Relaxed structures from a DFT study of W substituting for Ti at the coincidence interface of C54 TiSi2(001) with Ta-terminated WC-type TaN(0001)

They can include metastable forms and reference structures, such as a clean host or a free molecule. Learned potentials proposed many of the starting structures, and made any amorphous part.

A slab (N57Si84Ta76Ti41W), relaxed in r2SCAN with the first 59 atoms held:
259
Lattice="11.873 4.1324 0 2.3153 12.3972 0 0 0 34.83" pbc="T T F"
N 11.844 4.145 13.745
N 8.96 4.377 13.738
N 6.085 4.59 13.733
N 10.556 6.762 13.746
N 7.686 6.989 13.722
N 4.837 7.207 13.717
N 1.982 7.398 13.747
N 12.201 9.172 13.735
N 6.466 9.595 13.705
N 3.54 9.807 13.711
N 9.671 14.342 13.713
N 4.454 2.196 13.775
N 1.575 2.393 13.783
N 3.201 4.788 13.755
N 9.325 9.377 13.777
N 10.945 11.767 13.788
N 8.063 11.978 13.762
N 5.159 12.203 13.761
N 12.563 14.166 13.763
Ta 7.452 3.585 15.12
Ta 4.952 8.907 15.101
Ta 4.6 3.892 15.247
Ta 1.677 4.059 15.21
Ta 11.893 5.793 15.221
Ta 8.993 6.063 15.205
Ta 6.201 6.26 15.228
Ta 3.402 6.442 15.21
Ta 10.73 8.451 15.205
Ta 7.803 8.623 15.22
Ta 2.095 9.028 15.248
Ta 12.369 10.837 15.216
Ta 6.556 11.261 15.179
Ta 3.634 11.432 15.209
Ta 11.091 13.462 15.218
Ta 8.157 13.649 15.183
Ta 2.965 1.464 15.34
Ta 9.436 11.041 15.331
Ta 12.641 15.888 15.252
Si 10.111 5.504 17.448
Si 2.297 7.098 17.423
Si 11.968 9.564 17.449
Si 7.32 9.838 17.435
Si 5.025 10.939 17.399
Si 9.688 13.972 17.405
Si 5.088 2.686 17.46
Si 5.08 5.472 17.479
Si 7.348 7.04 17.46
Si 12.4 7.008 17.458
Ti 7.539 4.386 17.619
Ti 4.884 8.118 17.614
Si 2.646 9.87 17.597
Si 12.076 15.005 17.581
Ti 2.792 4.176 17.679
Ti 9.619 8.371 17.657
Ti 11.904 12.332 17.666
Ti 2.766 12.532 17.655
Ti 7.364 12.45 17.655
Si 2.771 1.491 17.88
Si 9.625 11.016 17.877
Ta 2.973 1.469 6.51
Ta 7.47 3.642 6.503
Ta 4.588 3.86 6.507
Ta 1.707 4.078 6.51
Ta 11.966 5.819 6.509
Ta 9.086 6.036 6.504
Ta 6.204 6.253 6.501
Ta 3.323 6.47 6.504
Ta 10.701 8.429 6.508
Ta 7.821 8.647 6.503
Ta 4.939 8.864 6.5
Ta 2.058 9.081 6.504
Ta 12.316 10.82 6.508
Ta 9.436 11.039 6.509
Ta 6.555 11.258 6.506
Ta 3.674 11.475 6.505
Ta 11.05 13.43 6.507
Ta 8.169 13.648 6.508
Ta 12.666 15.823 6.506
N 4.471 2.192 7.983
N 1.591 2.411 7.985
N 11.849 4.152 7.981
N 8.969 4.368 7.977
N 6.086 4.585 7.976
N 3.206 4.802 7.981
N 10.585 6.762 7.981
N 7.704 6.979 7.975
N 4.822 7.195 7.974
N 1.941 7.413 7.979
N 12.2 9.153 7.983
N 9.32 9.373 7.981
N 6.439 9.59 7.975
N 3.556 9.807 7.976
N 10.934 11.763 7.983
N 8.055 11.981 7.982
N 5.172 12.2 7.981
N 12.549 14.155 7.979
N 9.668 14.371 7.98
Ta 2.971 1.469 9.411
Ta 7.468 3.642 9.397
Ta 4.586 3.859 9.404
Ta 1.707 4.077 9.408
Ta 11.964 5.819 9.407
Ta 9.084 6.036 9.399
Ta 6.204 6.253 9.395
Ta 3.322 6.469 9.399
Ta 10.7 8.429 9.405
Ta 7.821 8.647 9.398
Ta 4.939 8.864 9.392
Ta 2.058 9.08 9.4
Ta 12.316 10.82 9.406
Ta 9.436 11.039 9.409
Ta 6.554 11.258 9.401
Ta 3.672 11.475 9.401
Ta 11.05 13.429 9.404
Ta 8.168 13.647 9.404
Ta 12.665 15.823 9.402
N 4.823 7.195 10.845
N 6.442 9.592 10.847
N 3.555 9.808 10.849
N 4.466 2.191 10.867
N 1.59 2.409 10.869
N 11.846 4.152 10.86
N 8.968 4.368 10.852
N 6.084 4.584 10.852
N 3.205 4.799 10.859
N 10.582 6.762 10.859
N 7.703 6.98 10.851
N 1.944 7.412 10.858
N 12.2 9.154 10.862
N 9.322 9.376 10.861
N 10.935 11.761 10.864
N 8.057 11.98 10.861
N 5.171 12.204 10.863
N 12.551 14.155 10.859
N 9.668 14.368 10.854
Ta 2.965 1.468 12.335
Ta 7.467 3.639 12.291
Ta 4.583 3.855 12.313
Ta 1.704 4.075 12.317
Ta 11.957 5.819 12.316
Ta 9.082 6.037 12.303
Ta 6.2 6.252 12.294
Ta 3.327 6.464 12.304
Ta 10.699 8.433 12.312
Ta 7.825 8.654 12.299
Ta 4.942 8.866 12.281
Ta 2.059 9.081 12.308
Ta 12.321 10.821 12.314
Ta 9.443 11.039 12.332
Ta 6.557 11.261 12.303
Ta 3.67 11.477 12.304
Ta 11.054 13.424 12.311
Ta 8.168 13.643 12.307
Ta 12.662 15.821 12.311
Ti 3.793 6.251 19.622
Ti 8.614 6.256 19.609
Si 8.682 3.508 19.699
Si 6.183 4.847 19.685
Si 10.971 4.838 19.718
Si 1.405 4.876 19.698
Si 11.001 7.626 19.677
Si 6.229 7.659 19.691
Si 3.725 8.99 19.708
Ti 6.153 10.382 19.699
Si 13.292 11.8 19.726
Ti 8.563 14.52 19.713
Ti 1.461 2.145 19.807
Si 3.916 3.48 19.785
Si 8.489 9.033 19.764
Ti 10.943 10.357 19.8
Si 3.853 11.781 19.798
Si 8.533 11.796 19.829
Si 6.191 13.109 19.836
Si 10.861 13.12 19.805
Ti 13.298 14.515 19.776
Si 8.555 4.883 21.81
Ti 6.191 6.25 21.833
Si 3.84 7.624 21.836
Si 8.605 7.624 21.818
Si 6.119 8.973 21.844
Si 1.456 0.724 21.908
Ti 3.85 2.131 21.924
Si 1.507 3.544 21.911
Si 6.266 3.531 21.859
Si 3.781 4.882 21.851
Ti 10.977 6.249 21.857
Ti 1.432 6.25 21.87
Si 10.901 8.956 21.893
Ti 3.792 10.362 21.886
Ti 8.543 10.371 21.908
Si 6.195 11.747 21.908
Si 10.945 11.778 21.9
Si 13.271 13.12 21.885
Si 8.514 13.151 21.912
Ti 10.922 14.546 21.88
Si 13.33 15.907 21.877
Si 0.322 1.45 24.018
Si 7.361 2.796 24.001
Ti 5.015 4.189 23.989
Ti 9.77 4.178 23.959
Si 2.663 5.566 24.028
Si 7.421 5.561 23.95
Si 4.955 6.925 23.975
Si 9.727 6.935 23.954
Ti 2.617 8.309 23.999
Ti 7.383 8.324 23.954
Ti 12.128 8.314 24.024
Si 5.024 9.685 24.004
Si 9.796 9.71 24.008
Si 7.323 11.042 24.02
Si 2.582 11.087 24.013
Si 12.093 11.056 23.997
Ti 4.989 12.454 24.028
Ti 9.733 12.451 24.03
Si 7.381 13.841 24.019
Si 12.146 13.847 23.986
Si 2.602 2.806 24.054
Si 9.868 5.556 26.037
Si 7.269 6.941 26.034
Si 5.043 2.786 26.133
Ti 7.411 4.207 26.148
Si 5.01 5.571 26.126
Ti 9.737 8.289 26.126
Si 2.622 9.735 26.127
Si 7.42 9.687 26.147
Si 12.096 9.733 26.142
Si 4.995 11.017 26.141
Ti 7.367 12.446 26.14
Ti 12.104 12.462 26.117
Si 12.075 15.197 26.128
Si 2.726 1.435 26.187
Si 2.544 6.942 26.154
Si 12.117 6.944 26.173
Ti 4.957 8.301 26.168
Si 9.675 11.05 26.177
Ti 2.647 12.459 26.196
Si 9.796 13.841 26.17
Ti 2.633 4.189 26.258
W 8.551 6.218 27.956
Ti 3.814 6.321 28.238
Ti 1.426 2.058 28.263
Si 4.053 3.408 28.273
Si 8.726 3.606 28.296
Si 10.808 4.947 28.296
Si 1.238 4.977 28.269
Si 6.161 5.067 28.289
Si 10.856 7.491 28.345
Si 6.345 7.609 28.301
Si 3.644 9.077 28.252
Ti 6.253 10.328 28.291
Ti 10.818 10.299 28.309
Si 3.995 11.658 28.271
Si 13.249 11.786 28.317
Si 10.927 12.985 28.332
Si 6.197 13.123 28.338
Ti 8.641 14.587 28.285
Ti 13.27 14.568 28.28
Si 8.532 8.786 28.361
Si 8.531 11.927 28.35

A slab (N57Si84Ta76Ti41W), relaxed in r2SCAN with the first 59 atoms held:
259
Lattice="11.873 4.1324 0 2.3153 12.3972 0 0 0 34.83" pbc="T T F"
N 11.844 4.145 13.745
N 8.96 4.377 13.738
N 6.085 4.59 13.733
N 10.556 6.762 13.746
N 7.686 6.989 13.722
N 4.837 7.207 13.717
N 1.982 7.398 13.747
N 12.201 9.172 13.735
N 6.466 9.595 13.705
N 3.54 9.807 13.711
N 9.671 14.342 13.713
N 4.454 2.196 13.775
N 1.575 2.393 13.783
N 3.201 4.788 13.755
N 9.325 9.377 13.777
N 10.945 11.767 13.788
N 8.063 11.978 13.762
N 5.159 12.203 13.761
N 12.563 14.166 13.763
Ta 7.452 3.585 15.12
Ta 4.952 8.907 15.101
Ta 4.6 3.892 15.247
Ta 1.677 4.059 15.21
Ta 11.893 5.793 15.221
Ta 8.993 6.063 15.205
Ta 6.201 6.26 15.228
Ta 3.402 6.442 15.21
Ta 10.73 8.451 15.205
Ta 7.803 8.623 15.22
Ta 2.095 9.028 15.248
Ta 12.369 10.837 15.216
Ta 6.556 11.261 15.179
Ta 3.634 11.432 15.209
Ta 11.091 13.462 15.218
Ta 8.157 13.649 15.183
Ta 2.965 1.464 15.34
Ta 9.436 11.041 15.331
Ta 12.641 15.888 15.252
Si 10.111 5.504 17.448
Si 2.297 7.098 17.423
Si 11.968 9.564 17.449
Si 7.32 9.838 17.435
Si 5.025 10.939 17.399
Si 9.688 13.972 17.405
Si 5.088 2.686 17.46
Si 5.08 5.472 17.479
Si 7.348 7.04 17.46
Si 12.4 7.008 17.458
Ti 7.539 4.386 17.619
Ti 4.884 8.118 17.614
Si 2.646 9.87 17.597
Si 12.076 15.005 17.581
Ti 2.792 4.176 17.679
Ti 9.619 8.371 17.657
Ti 11.904 12.332 17.666
Ti 2.766 12.532 17.655
Ti 7.364 12.45 17.655
Si 2.771 1.491 17.88
Si 9.625 11.016 17.877
W 9.538 12.703 4.599
Ta 2.969 1.472 6.509
Ta 7.471 3.66 6.473
Ta 4.585 3.861 6.507
Ta 1.71 4.081 6.514
Ta 11.966 5.819 6.499
Ta 9.082 6.037 6.508
Ta 6.207 6.252 6.498
Ta 3.322 6.467 6.501
Ta 10.7 8.426 6.507
Ta 7.82 8.643 6.503
Ta 4.938 8.866 6.497
Ta 2.061 9.083 6.505
Ta 12.332 10.81 6.478
Ta 9.433 11.007 6.522
Ta 6.54 11.249 6.473
Ta 3.676 11.47 6.509
Ta 11.077 13.444 6.519
Ta 8.141 13.667 6.522
Ta 12.67 15.824 6.505
N 4.433 2.218 8.008
N 1.587 2.41 7.983
N 11.85 4.156 7.978
N 8.969 4.37 7.97
N 6.086 4.587 7.97
N 3.205 4.806 7.982
N 10.587 6.759 7.979
N 7.701 6.976 7.976
N 4.822 7.195 7.97
N 1.943 7.412 7.972
N 12.202 9.152 7.977
N 9.318 9.328 8.005
N 6.438 9.589 7.968
N 3.56 9.806 7.976
N 10.936 11.762 7.972
N 8.053 11.98 7.97
N 5.17 12.2 7.975
N 12.589 14.175 8.004
N 9.669 14.373 7.968
Ta 2.966 1.47 9.413
Ta 7.468 3.639 9.391
Ta 4.583 3.862 9.407
Ta 1.704 4.079 9.409
Ta 11.964 5.819 9.406
Ta 9.083 6.033 9.4
Ta 6.203 6.251 9.395
Ta 3.322 6.47 9.399
Ta 10.701 8.424 9.408
Ta 7.819 8.643 9.401
Ta 4.94 8.864 9.392
Ta 2.062 9.081 9.403
Ta 12.314 10.822 9.4
Ta 9.436 11.034 9.411
Ta 6.557 11.259 9.395
Ta 3.675 11.476 9.403
Ta 11.055 13.431 9.406
Ta 8.164 13.65 9.407
Ta 12.668 15.826 9.405
N 4.823 7.195 10.845
N 6.442 9.594 10.847
N 4.464 2.193 10.869
N 1.589 2.409 10.87
N 11.847 4.152 10.861
N 8.967 4.367 10.852
N 6.085 4.583 10.852
N 3.204 4.801 10.861
N 10.582 6.761 10.86
N 7.702 6.979 10.852
N 1.943 7.412 10.858
N 12.2 9.155 10.863
N 9.322 9.373 10.862
N 3.556 9.808 10.85
N 10.935 11.761 10.862
N 8.056 11.98 10.859
N 5.172 12.203 10.863
N 12.553 14.156 10.861
N 9.668 14.369 10.852
Ta 2.965 1.468 12.335
Ta 7.466 3.639 12.29
Ta 4.583 3.856 12.314
Ta 1.704 4.076 12.317
Ta 11.957 5.819 12.316
Ta 9.081 6.037 12.303
Ta 6.2 6.252 12.294
Ta 3.326 6.465 12.304
Ta 10.699 8.433 12.313
Ta 7.825 8.654 12.3
Ta 4.942 8.866 12.281
Ta 2.059 9.081 12.308
Ta 12.321 10.821 12.312
Ta 9.443 11.039 12.33
Ta 6.557 11.261 12.301
Ta 3.67 11.477 12.304
Ta 11.054 13.424 12.31
Ta 8.168 13.643 12.306
Ta 12.662 15.821 12.312
Ti 3.793 6.248 19.62
Ti 8.616 6.259 19.619
Si 8.686 3.515 19.71
Si 6.186 4.843 19.691
Si 10.972 4.838 19.719
Si 1.406 4.874 19.684
Si 11 7.63 19.68
Si 6.229 7.656 19.691
Si 3.725 8.99 19.703
Ti 6.157 10.378 19.699
Si 13.296 11.809 19.716
Ti 8.562 14.522 19.723
Ti 1.455 2.143 19.792
Si 3.913 3.471 19.784
Si 8.492 9.028 19.785
Ti 10.948 10.358 19.797
Si 3.856 11.776 19.789
Si 8.535 11.792 19.836
Si 6.188 13.101 19.835
Si 10.865 13.128 19.808
Ti 13.299 14.521 19.769
Si 3.803 4.869 21.847
Si 8.541 4.872 21.832
Ti 6.204 6.248 21.834
Ti 1.439 6.252 21.84
Si 3.859 7.624 21.825
Si 1.453 0.726 21.883
Ti 3.862 2.115 21.924
Si 1.509 3.547 21.877
Si 6.271 3.534 21.888
Ti 10.964 6.254 21.858
Si 8.612 7.628 21.853
Si 6.138 8.968 21.859
Si 10.894 8.959 21.887
Ti 3.798 10.362 21.878
Ti 8.545 10.379 21.932
Si 6.211 11.735 21.912
Si 10.944 11.779 21.896
Si 8.51 13.15 21.93
Si 13.27 13.126 21.867
Ti 10.912 14.549 21.893
Si 13.314 15.911 21.883
Si 0.285 1.432 23.986
Si 2.602 2.782 23.988
Si 7.363 2.797 24.049
Ti 5.009 4.19 24.036
Ti 9.771 4.224 23.999
Si 2.677 5.591 23.969
Si 7.43 5.586 24.011
Si 4.986 6.93 23.977
Si 9.729 6.928 24.019
Ti 2.632 8.312 23.976
Ti 7.387 8.306 24.005
Ti 12.141 8.31 23.997
Si 5.036 9.696 23.993
Si 9.782 9.704 24.038
Si 12.116 11.046 23.969
Si 2.579 11.066 23.979
Ti 4.974 12.438 23.996
Ti 9.753 12.463 24.029
Si 12.135 13.841 23.977
Si 7.361 11.083 24.086
Si 7.391 13.826 24.082
Si 2.701 1.423 26.11
Ti 2.644 4.165 26.086
Si 7.324 6.84 26.14
Si 2.585 6.948 26.111
Si 12.105 6.912 26.091
Si 2.657 9.689 26.115
Si 7.305 9.66 26.143
Si 12.214 9.677 26.098
Si 4.983 11.064 26.13
Si 9.893 11.07 26.105
Ti 2.594 12.439 26.114
Ti 12.127 12.453 26.088
Si 12.109 15.217 26.072
Si 4.954 2.792 26.203
Ti 7.288 4.161 26.227
Si 5.042 5.669 26.178
Ti 5.005 8.321 26.157
Ti 9.779 8.353 26.176
Si 9.802 13.816 26.225
Si 9.56 5.651 26.256
Ti 7.409 12.45 26.288
Si 8.688 10.293 27.984
Ti 1.352 1.965 28.205
Si 8.764 3.334 28.181
Si 10.758 4.947 28.168
Si 11.094 7.548 28.2
Ti 11.214 10.382 28.241
Si 3.848 11.67 28.221
Ti 13.355 14.661 28.215
Ti 6.292 2.202 28.291
Si 1.426 4.581 28.322
Ti 3.58 6.253 28.298
Si 3.66 9.036 28.303
Ti 6.125 10.356 28.29
Si 13.282 12.073 28.342
Si 5.873 13.107 28.309
Si 3.569 3.394 28.396
Si 5.581 4.705 28.356
Si 11.052 13.139 28.379
Si 5.625 7.844 28.71
Si 7.879 12.261 29.067

A slab (N57Si84Ta76Ti41W), relaxed in r2SCAN with the first 59 atoms held:
259
Lattice="11.873 4.1324 0 2.3153 12.3972 0 0 0 34.83" pbc="T T F"
N 11.844 4.145 13.745
N 8.96 4.377 13.738
N 6.085 4.59 13.733
N 10.556 6.762 13.746
N 7.686 6.989 13.722
N 4.837 7.207 13.717
N 1.982 7.398 13.747
N 12.201 9.172 13.735
N 6.466 9.595 13.705
N 3.54 9.807 13.711
N 9.671 14.342 13.713
N 4.454 2.196 13.775
N 1.575 2.393 13.783
N 3.201 4.788 13.755
N 9.325 9.377 13.777
N 10.945 11.767 13.788
N 8.063 11.978 13.762
N 5.159 12.203 13.761
N 12.563 14.166 13.763
Ta 7.452 3.585 15.12
Ta 4.952 8.907 15.101
Ta 4.6 3.892 15.247
Ta 1.677 4.059 15.21
Ta 11.893 5.793 15.221
Ta 8.993 6.063 15.205
Ta 6.201 6.26 15.228
Ta 3.402 6.442 15.21
Ta 10.73 8.451 15.205
Ta 7.803 8.623 15.22
Ta 2.095 9.028 15.248
Ta 12.369 10.837 15.216
Ta 6.556 11.261 15.179
Ta 3.634 11.432 15.209
Ta 11.091 13.462 15.218
Ta 8.157 13.649 15.183
Ta 2.965 1.464 15.34
Ta 9.436 11.041 15.331
Ta 12.641 15.888 15.252
Si 10.111 5.504 17.448
Si 2.297 7.098 17.423
Si 11.968 9.564 17.449
Si 7.32 9.838 17.435
Si 5.025 10.939 17.399
Si 9.688 13.972 17.405
Si 5.088 2.686 17.46
Si 5.08 5.472 17.479
Si 7.348 7.04 17.46
Si 12.4 7.008 17.458
Ti 7.539 4.386 17.619
Ti 4.884 8.118 17.614
Si 2.646 9.87 17.597
Si 12.076 15.005 17.581
Ti 2.792 4.176 17.679
Ti 9.619 8.371 17.657
Ti 11.904 12.332 17.666
Ti 2.766 12.532 17.655
Ti 7.364 12.45 17.655
Si 2.771 1.491 17.88
Si 9.625 11.016 17.877
W 11.861 4.16 4.562
Ta 2.947 1.459 6.499
Ta 7.449 3.643 6.499
Ta 4.579 3.852 6.502
Ta 1.718 4.095 6.505
Ta 11.966 5.826 6.505
Ta 9.109 6.019 6.492
Ta 6.215 6.249 6.496
Ta 3.32 6.481 6.499
Ta 10.694 8.443 6.501
Ta 7.83 8.636 6.503
Ta 4.949 8.847 6.496
Ta 2.061 9.109 6.493
Ta 12.32 10.833 6.508
Ta 9.435 11.039 6.506
Ta 6.571 11.256 6.499
Ta 3.68 11.472 6.501
Ta 11.041 13.416 6.5
Ta 8.155 13.646 6.508
Ta 12.662 15.82 6.498
N 4.47 2.194 7.971
N 1.619 2.419 7.998
N 11.849 4.152 7.985
N 8.948 4.388 7.989
N 6.084 4.583 7.973
N 3.206 4.805 7.977
N 10.558 6.774 7.993
N 7.703 6.978 7.964
N 4.825 7.194 7.97
N 1.943 7.413 7.968
N 12.201 9.158 7.978
N 9.323 9.374 7.98
N 6.443 9.587 7.97
N 3.55 9.779 7.989
N 10.932 11.764 7.982
N 8.055 11.979 7.981
N 5.195 12.218 7.994
N 12.553 14.127 7.991
N 9.664 14.37 7.975
Ta 2.975 1.471 9.41
Ta 7.468 3.643 9.397
Ta 4.586 3.86 9.402
Ta 1.707 4.077 9.408
Ta 11.965 5.821 9.409
Ta 9.08 6.038 9.398
Ta 6.202 6.252 9.393
Ta 3.323 6.469 9.397
Ta 10.7 8.429 9.405
Ta 7.82 8.647 9.397
Ta 4.938 8.864 9.392
Ta 2.058 9.076 9.4
Ta 12.316 10.82 9.405
Ta 9.436 11.039 9.41
Ta 6.554 11.258 9.401
Ta 3.674 11.474 9.403
Ta 11.051 13.43 9.404
Ta 8.168 13.648 9.403
Ta 12.663 15.822 9.403
N 4.823 7.194 10.845
N 6.443 9.592 10.848
N 4.466 2.192 10.868
N 1.591 2.41 10.872
N 11.846 4.152 10.859
N 8.967 4.368 10.854
N 6.084 4.584 10.852
N 3.205 4.8 10.859
N 10.581 6.764 10.862
N 7.702 6.98 10.852
N 1.944 7.412 10.858
N 12.2 9.155 10.864
N 9.322 9.376 10.861
N 3.555 9.806 10.852
N 10.935 11.761 10.865
N 8.057 11.98 10.862
N 5.172 12.204 10.866
N 12.551 14.154 10.862
N 9.668 14.368 10.856
Ta 2.966 1.468 12.334
Ta 7.466 3.639 12.29
Ta 4.583 3.856 12.312
Ta 1.704 4.075 12.316
Ta 11.957 5.82 12.314
Ta 9.082 6.037 12.302
Ta 6.2 6.252 12.293
Ta 3.327 6.464 12.303
Ta 10.699 8.433 12.312
Ta 7.825 8.654 12.299
Ta 4.942 8.866 12.281
Ta 2.059 9.081 12.307
Ta 12.321 10.821 12.313
Ta 9.443 11.039 12.331
Ta 6.557 11.261 12.302
Ta 3.67 11.477 12.302
Ta 11.054 13.424 12.311
Ta 8.168 13.643 12.307
Ta 12.662 15.821 12.309
Ti 3.792 6.247 19.619
Ti 8.614 6.258 19.619
Si 8.685 3.514 19.711
Si 6.185 4.843 19.691
Si 10.971 4.838 19.719
Si 1.405 4.873 19.683
Si 10.998 7.629 19.68
Si 6.227 7.656 19.692
Si 3.724 8.989 19.703
Ti 6.155 10.377 19.699
Si 13.294 11.808 19.716
Ti 8.561 14.521 19.723
Ti 1.454 2.142 19.792
Si 3.912 3.47 19.784
Si 8.491 9.027 19.784
Ti 10.947 10.357 19.797
Si 3.854 11.775 19.789
Si 8.533 11.792 19.836
Si 6.187 13.1 19.835
Si 10.864 13.127 19.808
Ti 13.298 14.52 19.77
Si 3.8 4.868 21.846
Si 8.538 4.872 21.833
Ti 6.201 6.247 21.835
Ti 1.436 6.251 21.839
Si 3.856 7.624 21.824
Si 1.45 0.725 21.883
Ti 3.859 2.114 21.924
Si 1.506 3.546 21.876
Si 6.269 3.533 21.888
Ti 10.961 6.254 21.857
Si 8.609 7.627 21.853
Si 6.135 8.967 21.859
Si 10.891 8.958 21.886
Ti 3.795 10.362 21.877
Ti 8.542 10.378 21.932
Si 6.208 11.734 21.911
Si 10.941 11.778 21.896
Si 8.507 13.149 21.93
Si 13.266 13.126 21.867
Ti 10.909 14.548 21.894
Si 13.311 15.91 21.883
Si 0.282 1.431 23.986
Si 2.598 2.781 23.987
Si 7.36 2.796 24.049
Ti 5.005 4.188 24.035
Ti 9.768 4.222 23.999
Si 2.672 5.59 23.967
Si 7.426 5.584 24.012
Si 4.983 6.928 23.976
Si 9.725 6.927 24.019
Ti 2.628 8.311 23.975
Ti 7.383 8.304 24.006
Ti 12.137 8.309 23.996
Si 5.032 9.695 23.992
Si 9.778 9.701 24.037
Si 12.112 11.044 23.969
Si 2.575 11.065 23.978
Ti 4.97 12.437 23.996
Ti 9.749 12.461 24.029
Si 12.132 13.839 23.977
Si 7.358 11.082 24.085
Si 7.387 13.825 24.081
Si 2.696 1.422 26.11
Ti 2.639 4.163 26.084
Si 7.319 6.838 26.143
Si 2.581 6.947 26.109
Si 12.1 6.911 26.09
Si 2.653 9.688 26.114
Si 7.299 9.661 26.141
Si 12.21 9.677 26.098
Si 4.978 11.063 26.13
Si 9.889 11.068 26.104
Ti 2.59 12.438 26.114
Ti 12.123 12.451 26.088
Si 12.106 15.215 26.072
Si 4.95 2.792 26.202
Ti 7.284 4.159 26.227
Si 5.036 5.665 26.175
Ti 5 8.32 26.155
Ti 9.775 8.351 26.176
Si 9.798 13.814 26.226
Si 9.557 5.65 26.256
Ti 7.405 12.45 26.288
Si 8.683 10.294 27.983
Ti 1.35 1.967 28.205
Si 8.761 3.331 28.182
Si 10.754 4.947 28.169
Si 11.09 7.548 28.201
Ti 11.207 10.381 28.241
Si 3.844 11.671 28.22
Ti 13.352 14.659 28.217
Ti 6.288 2.205 28.289
Si 1.422 4.584 28.319
Ti 3.578 6.253 28.296
Si 3.659 9.034 28.302
Ti 6.121 10.359 28.29
Si 13.28 12.07 28.34
Si 5.87 13.11 28.308
Si 3.571 3.398 28.392
Si 5.583 4.71 28.355
Si 11.049 13.137 28.38
Si 5.627 7.843 28.704
Si 7.877 12.263 29.066
